rev-vdW-DF2 predicts that an adsorbed zinc cluster of 4 atoms on clean MgO(100) (lowest-energy isomer identified, without surface reaction) (remark: the same calculation in r2SCAN+rVV10 missed its lab check) has an energy per atom to break the cluster up completely into isolated adatoms on the surface of 0.16 eV, a ΔE for detaching one adatom to infinite separation on the surface of 0.37 eV, an E$_{form}$ per atom (vs. bulk metal) of 0.78 eV, a per-atom atomisation energy of the adsorbed cluster into gas-phase atoms, leaving the clean slab of 0.32 eV and an energy required to break up into separate 2- and 2-atom clusters on the surface of 0.56 eV. r2SCAN+rVV10 predicts that a 6-atom Ru cluster on TiN(111), with a full layer of NH in the places of the next N (lowest form found, unreacted with the surface) (remark: this method missed its lab check; the intact adatom is only metastable; rests on an intact structure that is metastable against reacting with the surface; an idealized termination) has an energy per atom to break the cluster up completely into isolated adatoms on the surface of 0.95 eV and a ΔE for detaching one adatom to infinite separation on the surface of 1.77 eV. rev-vdW-DF2 predicts that Sn 6-atom cluster on dimerized Si(100)-(2×1) carrying a single H on every dimer atom (lowest-energy isomer identified, without surface reaction) (remark: the same calculation in r2SCAN+rVV10 missed its lab check; the intact adatom is only metastable) has an energy per atom to break the cluster up completely into isolated adatoms on the surface of 1.61 eV. r2SCAN+rVV10 predicts that Ta_5 adsorbed on pristine β-Si$_3$N$_4$(0001) (lowest-energy isomer identified, without surface reaction) (remark: this method missed its lab check; the intact adatom is only metastable; rests on an intact structure that is metastable against reacting with the surface; the surface is metastable, as it has a lower form; the flat form isn't level) has an energy per atom to break the cluster up completely into isolated adatoms on the surface of -0.83 eV. r2SCAN+rVV10 predicts that a 4-atom In cluster on monolayer MoTe2 (lowest form found, unreacted with the surface) (remark: this method missed its lab check) has an energy per atom to break the cluster up completely into isolated adatoms on the surface of 0.47 eV, a ΔE for detaching one adatom to infinite separation on the surface of 1.14 eV, a per-atom atomisation energy of the adsorbed cluster into gas-phase atoms, leaving the clean slab of 1.79 eV and an energy required to break up into separate 2- and 2-atom clusters on the surface of 1.49 eV. rev-vdW-DF2 predicts that Cu_3 on the (101) face of α-cristobalite SiO$_2$, single silanol number 4.9 OH/nm² (lowest-energy isomer identified, without surface reaction) (remark: the same calculation in r2SCAN+rVV10 missed its lab check; may include a change of the surface itself; the intact adatom is only metastable) has an energy per atom to break the cluster up completely into isolated adatoms on the surface of 1.13 eV and a ΔE for detaching one adatom to infinite separation on the surface of 1.07 eV. PBEsol predicts that a 6-atom Zn cluster on bare θ-TaN(0001), ending in Ta (lowest form found, unreacted with the surface) (remark: the same calculation in r2SCAN+rVV10 missed its lab check; a larger cell may hold a lower, longer shape) has an energy per atom to break the cluster up completely into isolated adatoms on the surface of 0.07 eV, a ΔE for detaching one adatom to infinite separation on the surface of 0.15 eV, an E$_{form}$ per atom (vs. bulk metal) of -0.55 eV, a per-atom atomisation energy of the adsorbed cluster into gas-phase atoms, leaving the clean slab of 2.13 eV, an energy required to break up into separate 4- and 2-atom clusters on the surface of 0.43 eV and an energy required to break up into separate 3- and 3-atom clusters on the surface of 0.43 eV. PBEsol gives a 6-atom manganese cluster on oxygen-covered Ru(0001) (1/4 monolayer, hcp hollows, 2×2) (lowest-energy isomer identified, without surface reaction) (remark: the same calculation in r2SCAN+rVV10 missed its lab check; a larger cell may hold a lower, longer shape; rests on an intact structure that is metastable against reacting with the surface) an energy per atom to break the cluster up completely into isolated adatoms on the surface of 0.36 eV, a ΔE for detaching one adatom to infinite separation on the surface of 0.25 eV, a per-atom atomisation energy of the adsorbed cluster into gas-phase atoms, leaving the clean slab of 3.85 eV, an energy required to break up into separate 4- and 2-atom clusters on the surface of 0.12 eV and an energy required to break up into separate 3- and 3-atom clusters on the surface of 0.08 eV. r2SCAN+rVV10 predicts that magnesium cluster (n = 4) on a bare monoclinic-phase HfO$_2$($\bar{1}$11) substrate (lowest-energy isomer identified, without surface reaction) (remark: this method missed its lab check; rests on an intact structure that is metastable against reacting with the surface; the flat form isn't level) has an energy per atom to break the cluster up completely into isolated adatoms on the surface of 0.27 eV and a ΔE for detaching one adatom to infinite separation on the surface of 0.26 eV. r2SCAN+rVV10 gives Rh_3 on unpassivated Ge(100) p(2×2) (buckled-dimer reconstruction) (minimum-energy geometry found, adsorbate–surface reaction allowed) (remark: this method missed its lab check; an atom lies within the surface; the lowest form lies wholly beneath the top layer; it reacts with the surface, and a lower structure may well be missing) an energy per atom to break the cluster up completely into isolated adatoms on the surface of -0.29 eV and an E$_{form}$ per atom (vs. bulk metal) of 0.03 eV.